Computed values

SrZn2P (space group I-4m2) by PBEsol -> lowest zone-centre optic mode frequency (negative when imaginary) 99.94 cm⁻¹
Sr2In2PAs (space group P-6m2), on the lattice of Sr2Au2PAs by PBEsol (remark: without LO-TO splitting) -> highest phonon wavenumber at q = 0 (without LO–TO splitting) 288 cm⁻¹
Li2MgHgF6 (space group R3) by optB86b-vdW (remark: doubtful) -> directional harmonic mean hole mass ⟨1/mh*⟩⁻¹ 3.590 m_0
Cu2MgGeTe4 (space group I-4) by r2SCAN -> single-crystal elastic constant C33 68.80 GPa, single-crystal elastic constant C44 28.96 GPa, isotropic Poisson ratio (VRH) 0.309, polycrystalline longitudinal sound velocity 3.820 km s⁻¹, shear sound speed (polycrystalline) 2.008 km s⁻¹, Debye temperature (elastic) 219.0 K
Hf4AlPC2 (space group P-6m2), on the lattice of Hf4InPC2 by HSE06 -> calculated energy gap 0.00 eV
Pb2O3 (lead sesquioxide) (space group P2_1/c), +3% uniaxial deformation along [100] by r2SCAN -> lattice parameter a 7.829 angstrom, lattice constant b 5.629 angstrom, c-axis lattice parameter 7.833 angstrom, ρ_calc 9.684 g/cc, mean nearest-neighbour distance 2.187 angstrom, distance from lead to the closest atom in its first coordination shell 2.130 angstrom [experimental value: unstrained Pb2O3 (P21/c): density 10.05 g/cm³ (298 K)]
Ti2TaAlC2 (space group P6_3mc) by PET-OMat-S (machine-learned potential) -> volume per atom 13.0 Å³/atom
alpha-VIr, -1.5% uniaxial deformation along [100] by PBEsol+SOC -> average electron speed at the Fermi level 2.582 10⁵ m/s
B4PAsSb2 (space group R3m) by v2-sregTM -> directional harmonic mean hole mass ⟨1/mh*⟩⁻¹ 0.235 m_0
NaZnCdAlSe3S (space group P1) by PBEsol -> orientationally averaged electronic relative permittivity εr,∞ 5.891, directionally averaged long-wavelength refractive index 2.427
BaSi4O9 (space group C2) by PBEsol -> compression modulus 150 GPa
Sr2Cu2Al (space group Immm) by MACE-MPA-0 (machine-learned potential) -> volume per atom 25.9 Å³/atom